Task: estimate the DFT (r2SCAN) result for orthorhombic KIO3 (potassium iodate) (Pna2_1, #33).
Answer: hydrostatic piezoelectric coefficient dh 11.3 pC/N, lowest principal piezoelectric d coefficient (E ∥ polar axis) -17.1 pC/N, maximum shear piezoelectric coefficient 28.8 pC/N and maximum thickness-shear mode (TSM) coupling k² 11.1 %

Q: What does r2SCAN+U give for trigonal Cs2LiCoF6 (P-3m1, #164)?
A: The mass density is 4.50 g/cm3 and the signed distance to the hull of all other phases (positive above) is -1 meV/atom.

Q: What does DFT (r2SCAN) give for tetragonal RbLuO2 (I-42d, #122)?
A: The mass density is 5.82 g/cm3, the signed distance to the hull of all other phases (positive above) is 111 meV/atom and the cohesive energy (E_coh) is 5.53 eV atom⁻¹.
Measurements on RbLuO2 (R-3m) find a density of 7.6 g/cm³.

Q: What does DFT (r2SCAN) give for L12 TaIr3?
A: The E_f is -0.75 eV atom⁻¹.

Q: What does DFT (r2SCAN) give for rhombohedral PbCdF6 (R-3, #148)?
A: The E_f is -2.24 eV atom⁻¹.

Q: What does r2SCAN+rVV10 give for karrooite (magnesium dititanate)?
A: The mass density is 3.68 g/cm3, the signed distance to the hull of all other phases (positive above) is 8 meV/atom and the cohesive energy (E_coh) is 6.55 eV atom⁻¹.
As measured, MgTi2O5 (Cmcm) has a density of 3.58 g/cm³.

Task: estimate the DFT (r2SCAN) result for monoclinic BaSn2Te2S (Pm, #6) (gap: HSE06, wavelength: 589, thickness: 500).
Answer: calculated Kane energy at the minimum direct band gap 0.37 eV

Task: estimate the hybrid DFT (HSE06) result for cubic Ca3SbI3 (Pm-3m, #221).
Answer: calculated E_gap 2.06 eV